Calculated properties

With r²SCAN, we obtain for the NiAs-type MnSb (10-11) surface (space group P6<sub>3</sub>/mmc) a work function Φ of 4.1 eV.

With GGA-PBEsol, we obtain for the Co<sub>3</sub>Cu<sub>5</sub> (01-18) surface (space group R-3m) a work function Φ of 5.0 eV.

With r²SCAN, we obtain for the (111) surface of MnCo2B2 (space group Cmmm) a work function Φ of 4.9 eV.

With GGA-PBEsol, we obtain for the (01-12) surface of Li2GaGe (space group P-3m1) a work function Φ of 3.4 eV.

With r²SCAN, we obtain for the LaPd<sub>5</sub> (11-21) surface (space group P6/mmm) a work function Φ of 4.3 eV.

With r²SCAN, we obtain for the (213) surface of FePd2Au (space group I4/mmm) a work function Φ of 4.6 eV.

Calculations on the Nb<sub>2</sub>Tc (101) surface (space group I4/mmm) with r²SCAN yield a work function Φ of 3.5 eV.

Calculations on the (210) surface of Mn3IrSi (space group P213) with r²SCAN yield a work function Φ of 4.0 eV.

With r²SCAN, we obtain for the ThWN<sub>3</sub> (001) surface (space group Pnma) a work function Φ of 3.4 eV.

Calculations on the Ta<sub>3</sub>Te (001) surface (space group P2<sub>1</sub>/m) with r²SCAN yield a work function Φ of 4.5 eV.

Calculations on the (001) surface of Nd2V3O10 (space group I4/mmm) with r²SCAN yield a work function Φ of 7.0 eV.

Calculations on the (10-11) surface of LiFe6Ge4 (space group R-3m) with r²SCAN yield a work function Φ of 4.2 eV.

With r²SCAN, we obtain for the Mn<sub>4</sub>Ir<sub>3</sub>Ga (116) surface (space group I-4m2) a work function Φ of 4.6 eV.

With r²SCAN, we obtain for the NbNiSi (112) surface (space group Pnma) (spin-paired calculation) a work function Φ of 4.6 eV.

Calculations on the Cr<sub>3</sub>CAs (130) surface (space group Cmcm) with r²SCAN yield a work function Φ of 4.5 eV.

Calculations on the Nb<sub>2</sub>Fe (101) surface (space group I4/mmm) with GGA-PBEsol yield a work function Φ of 3.3 eV.

With r²SCAN, we obtain for the (110) surface of CrS (space group P63/mmc) a work function Φ of 5.1 eV.

Calculations on the TaNi<sub>2</sub>Te<sub>2</sub> (001) surface (space group Pnma) (spin-paired calculation) with r2SCAN+rVV10 yield a work function Φ of 4.5 eV.

With r²SCAN, we obtain for the TiMnCo<sub>4</sub>Ge<sub>2</sub> (01-18) surface (space group R-3m) a work function Φ of 4.5 eV.

With r²SCAN, we obtain for the InTi<sub>2</sub>Se<sub>4</sub> (111) surface (space group Fd-3m) a work function Φ of 4.1 eV.

With GGA-PBEsol, we obtain for the HfSn (110) surface (space group P2<sub>1</sub>3) a work function Φ of 4.5 eV.

With r²SCAN, we obtain for the D03 Ta<sub>3</sub>W (331) surface a work function Φ of 4.3 eV.

With r²SCAN, we obtain for the Ag<sub>12</sub>Au<sub>17</sub> (100) surface (space group I-43m) a work function Φ of 4.7 eV.

With r²SCAN, we obtain for the Mo<sub>6</sub>Co<sub>5</sub>Si<sub>7</sub> (110) surface (space group Cmcm) (spin-paired calculation) a work function Φ of 4.7 eV.